First-principles data

Compound, Symmetry, Case, Theory, Remark, Result
bond-breaking attack of HF with H3O⁺ on the Si–Si bond of the Si model cluster SiH(SiH3)2-SiH3 in water, -, "3 further explicit waters, etchant at 1 mol/L, its parts already together, associative path", ωB97M-V/C-PCM//B3LYP-D4, this method missed its lab check; the change with temperature is unreliable, common logarithm of the transition-state theory (TST) rate per bond per second with 1 molar pre-associated etchant at 80 °C -14.3
gaseous TiCl4(CO)⁻, -, "doublet, anion of: carbonyltetrachlorotitanium", ωB97X-D3(BJ), -, largest Cl–Ti–Cl bond angle 121 deg
beta-CSi, -, "K_Si center, charge +1, 2 unpaired electrons", r2SCAN, -, on-site spring constant k_min of potassium in the most compliant direction 9.5 eV/Å²; K self-force constant in the principal direction of intermediate stiffness 9.5 eV/Å²; on-site spring constant k_max of potassium in the direction of greatest stiffness 10.0 eV/Å²
N5Ta4, I4/m, "Si_N center, the lowest of the inequivalent sites", RPBE on r2SCAN geometries, not checked against measurements, "Si impurity formation energy, referenced to bulk Si and N2 4.31 eV"
an antiparallel bilayer of SnSe2 in AbC AcB stacking, -, "sites lettered from the bottom, anions in capitals, doped by two symmetric gates, carriers at 300 K, atoms held fixed, steps are vacuum above minus below, each extrapolated to the plane midway between the outermost atoms", rev-vdW-DF2, the same calculation in r2SCAN+rVV10 missed its lab check, step in electrostatic potential with 3×10¹³ free holes per cm² 13.5 mV; step in electrostatic potential with 1×10¹³ free holes per cm² 22.9 mV; step in electrostatic potential with 0.3×10¹³ free holes per cm² 28.6 mV; electrostatic potential step Δφ in the undoped limit 31.7 mV; electrostatic potential step at ne = 0.3×10¹³ cm⁻² 26.8 mV; electrostatic potential step at ne = 1×10¹³ cm⁻² 16.4 mV
an isolated pair of neutral H and Cs atoms, -, "lowest electronic state found, relative to the separate atoms", scalar-relativistic PBE0, not checked against measurements, energy relative to the separated atoms at R = 0.05 Å 10209.2 eV; energy relative to the separated atoms at R = 0.07 Å 6371.3 eV; energy relative to the separated atoms at R = 0.1 Å 3698.9 eV; energy relative to the separated atoms at R = 0.125 Å 2567.3 eV; energy relative to the separated atoms at R = 0.15 Å 1885.3 eV; energy relative to the separated atoms at R = 0.2 Å 1134.7 eV
gaseous CrO2(OEt)2, -, -, PBE0-D3(BJ), -, "permanent electric dipole moment 3.63 D; highest occupied molecular orbital eigenvalue, ε_HOMO -8.47 eV; calculated HOMO-LUMO separation 5.32 eV; zero-point vibrational energy 391.0 kJ/mol; molar entropy under standard conditions of pressure, 298 K 438 J/(mol K); harmonic frequency of the mode with the highest IR intensity 1126 cm^-1"
solute nitrogen at the asymmetric Σ75 (3 -4 0)/(2 -11 10) interface between two body-centred cubic tungsten grains misoriented by 52.2°, -, "lowest arrangement found, 2.66 solute atoms per nm²", PBEsol, not checked against measurements, "E_seg relative to the most stable site in bulk W, averaged per solute atom (negative if bound) -2.72 eV"